Simulation summary

compound	space group	case	theory	remark	average transverse strain [%]
FeLa2LiO6	R-3	-0.75% uniaxial strain along [0001]	HSE06	not the ground state	0.222
InSc2Se	R-3m	+1.5% uniaxial strain along [11-20]	r2SCAN	-	-0.471